1. unmodified cobalt (0001), ordered monolayer of the phosphonic acid C11H26NO3P (R-PO(OH)2 → RPO3H* + ½ H2, R = 11-aminoundecyl), areal density 3.17 nm⁻², 1-molecule supercell: BEEF-vdW on rev-vdW-DF2 geometries (remark: this kind of calculation missed its lab check; such changes were mostly too negative) work function shift ΔΦ on coating -1.45 eV
2. bare tetragonal SrTiO3(001), SrO-ended, ordered monolayer of the phosphonic acid C12H27O3P (R-PO(OH)2 → RPO3H* + H*, R = dodecyl, H* on a surface anion), areal density 3.3 nm⁻², 1-molecule supercell: optB88-vdW on rev-vdW-DF2 geometries (remark: this kind of calculation missed its lab check; such changes were mostly too negative; protons moved, so the layer isn't quite the equation's product; includes a rearrangement of the surface) coating-induced work function change Δφ from the vacuum level shift under flat-band conditions 1.56 eV
3. unmodified copper (100), ordered monolayer of the alcohol C12H26O (R-OH → RO* + ½ H2, R = dodecyl), areal density 4.51 nm⁻², 2-molecule supercell: r²SCAN+rVV10 on rev-vdW-DF2 geometries (remark: this kind of calculation missed its lab check; such changes were mostly too negative) work function shift ΔΦ on coating -1.14 eV
4. bare wurtzite ZnO(10-10), ordered monolayer of the amine C10H6F17N (R-NH2 → RNH2*, R = 1H,1H,2H,2H-perfluorodecyl), 2.98 molecules per nm², 1 per cell: r²SCAN+rVV10 on rev-vdW-DF2 geometries (remark: this kind of calculation missed its lab check; such changes were mostly too negative) coating-induced work function change Δφ from the vacuum level shift under flat-band conditions -0.77 eV
5. pristine (10-10) face of GaN, ordered monolayer of the thiol C11H25NS (R-SH → RS* + H*, R = 11-aminoundecyl, H* on a surface anion), areal density 2.43 nm⁻², 2-molecule supercell: r²SCAN+rVV10 on rev-vdW-DF2 geometries (remark: this kind of calculation missed its lab check; such changes were mostly too negative) coating-induced work function change Δφ from the vacuum level shift under flat-band conditions -0.65 eV
6. bare Ir(111), ordered monolayer of the carboxylic acid C12H24O2 (R-COOH → RCOO* + ½ H2, R = undecyl), 4.49 molecules per nm², 2 per cell: rev-vdW-DF2 (remark: this kind of calculation missed its lab check; such changes were mostly too negative) work function shift ΔΦ on coating -2.03 eV
7. unmodified nickel (111), ordered monolayer of the thiol C11H25NS (R-SH → RS* + ½ H2, R = 11-aminoundecyl), areal density 3.85 nm⁻², 1-molecule supercell: r²SCAN+rVV10 on rev-vdW-DF2 geometries (remark: this kind of calculation missed its lab check; such changes were mostly too negative) work function shift ΔΦ on coating -2.34 eV
8. clean rutile TiO$_2$ (110) surface, ordered monolayer of the phosphonic acid C10H6F17O3P (R-PO(OH)2 → RPO3H* + H*, R = 1H,1H,2H,2H-perfluorodecyl, H* on a surface anion), areal density 2.61 nm⁻², 1-molecule supercell: rev-vdW-DF2 (remark: this kind of calculation missed its lab check; sensitive to the slab's thickness; such changes were mostly too negative) coating-induced work function change Δφ from the vacuum level shift under flat-band conditions 0.25 eV